DFT results

Task: estimate the r2SCAN result for substitutional Sn on the Si site at a perfect 60° dislocation in silicon (Fd-3m) (Burgers vector 1/2⟨110⟩, line along ⟨110⟩, glide plane (111), core structure: glide set, with a 5/7 ring and its core atoms paired along the line, one defect per 15.4 Å of line) (remark: this method missed its lab check).
Answer: defect–dislocation interaction energy, attraction counted as positive, Fermi energy 0.21 eV above the valence band edge 0.81 eV and defect–dislocation interaction energy, attraction counted as positive, Fermi energy 0.34 eV above the valence band edge 0.81 eV

Task: estimate the transition-state theory on rev-vdW-DF2//r2SCAN+rVV10 result for the reaction Ru(C6H6)(chd) → Ru(C6H6)* + chd (Ru(C6H6)(chd) = (benzene)(1,3-cyclohexadiene)ruthenium) on OH-terminated a-MoO3 (4.1 OH/nm²) as a model for molybdenum native oxide (1.46 nm² slab cell, gas phase at 10 Pa) (remark: this method missed its lab check on sticking probabilities; a lower path may exist; an upper limit; from a constrained structure, not a true saddle; one patch of a glass that a learned potential made; with estimated vibrations).
Answer: log10 of the net turnover frequency in s⁻¹ at 150 °C, neglecting competing reactions -7.1, log10 of the net turnover frequency in s⁻¹ at 250 °C, neglecting competing reactions -5.1, log10 of the net turnover frequency in s⁻¹ at 350 °C, neglecting competing reactions -4.6 and log10 of the net turnover frequency in s⁻¹ at 450 °C, neglecting competing reactions -4.2

Q: What does HSE06-D3(BJ)//r2SCAN+rVV10 with a ωB97M-V cluster correction give for the etch step (*O)3Si(OCH3) + HCl(g) → (*O)2SiCl(OCH3) + *OH (HCl breaking the Si-O back bond) on (101)-oriented α-cristobalite SiO2 with 4.9 single surface silanol groups per square nanometer (supercell cross-section 1.63 nm²) (remark: not checked against measurements)?
A: The E_ads = E(surface + reactant) − E(surface) − E(reactant) is -0.38 eV and the energy of the product state with respect to the non-interacting reactants is 0.86 eV.

Q: What does r2SCAN-D4//ωB97X-D3(BJ) give for the reactant complex of the gas-phase ligand exchange Ru(C2H5)Cp(CO)2 + Al(CH3)2Cl → RuCpCl(CO)2 + Al(C2H5)(CH3)2 (spin multiplicity 1) (remark: not checked against measurements)?
A: The enthalpy relative to the separated reactants at 298 K is -50.6 kJ/mol.

Task: estimate the transition-state theory with Eckart tunneling on PW6B95-D3(BJ)//ωB97X-D3(BJ) result for the gas-phase addition MoO2(acac)2 + H2 → Mo(acac)2(OH)2 (acac: acetylacetonate) (remark: not checked against measurements; needs a change of spin, so may be far slower; may be far slower at low pressure; a path in another spin may be far faster).
Answer: log10(k∞/cm³ molecule⁻¹ s⁻¹) at 100 °C on the singlet surface -35.9, log10(k∞/cm³ molecule⁻¹ s⁻¹) at 200 °C on the singlet surface -31.7, log10(k∞/cm³ molecule⁻¹ s⁻¹) at 300 °C on the singlet surface -28.6 and log10(k∞/cm³ molecule⁻¹ s⁻¹) at 400 °C on the singlet surface -26.3

Q: What does HSE06 give for copper replacing titanium in rutile (titanium dioxide) (charge -1, spin 1, about D2h symmetry, nucleus: Ti with 6 O at 1.90 to 1.99 Å, 2.92 Å from the atom with the most spin, mean of 2 alike) (remark: hardly checked against measurements for such a metal)?
A: The principal titanium-47 hyperfine parameter closest to zero is 0.69 MHz, the principal value of A(⁴⁷Ti) with the second-largest magnitude is 0.76 MHz, the largest-magnitude principal value of the ⁴⁷Ti hyperfine tensor is 1.23 MHz and the core-polarization (CP) term of the ⁴⁷Ti contact hyperfine interaction is -0.24 MHz.

Q: What does RPBE//r2SCAN+rVV10 give for the reaction Hf(NMe2)4 → Hf(NMe2)3* + NMe2* (dissociative adsorption) on bare bixbyite In2O3(111) (1.78 nm² cell) (remark: r2SCAN+rVV10 missed its lab check on barriers; a higher saddle may lie on the way; the saddle covers only a later part of the step)?
A: The energy barrier measured from the adsorbed state is 0.34 eV, the transition-state energy relative to the separated reactants is 0.46 eV and the overall activation energy, largest rise from any state to a later one is 0.46 eV.

Task: estimate the RPBE result for the Ru adatom on hcp Ru(10-10) (ideal cut, lowest-energy termination) (remark: the same calculation in r2SCAN missed its lab check; may include the magnetism of the slab's underside; uses lower magnetic states in which it wasn't relaxed).
Answer: migration energy barrier in the [010] direction 0.52 eV, overall activation energy of [010]-direction diffusion (formation and migration combined) 1.20 eV, hopping barrier across [010] 1.08 eV and activation energy for diffusion perpendicular to [010] (sum of formation and migration energies) 1.76 eV